First-principles data

## Cs4HgP2 in R-3m, neutral Hg-on-P antisite, 28-atom cell, from the pure elements
r2SCAN+rVV10 results
remark: doubtful: it includes the strain energy of another functional's geometry
formation energy: 1.70 eV

## Pb3SnSSe3 in Amm2, neutral Sn vacancy, 32-atom cell, from the pure elements
PET-OMat-S (machine-learned potential) results
formation energy: 1.21 eV